Crystal & Symmetry & Functional & Volumetric mass density [g/cm³] & Mean NN distance [Å] & a-axis lattice constant [Å] & c-axis lattice parameter [Å] & Mean bond length between the P site and its 4 nearest neighbours [Å] \\
\hline
Al$_{4}$GaP$_{5}$ & #160 & r2SCAN & 2.693 & 2.369 & 3.871 & 47.40 & 2.370 \\